Computed values

alpha-zinc pyrovanadate / the study of doping limits (r2SCAN, against HSE06's band edges) / n-type pinning energy below the CBM -0.03 eV / p-type Fermi level limit above E_v 1.47 eV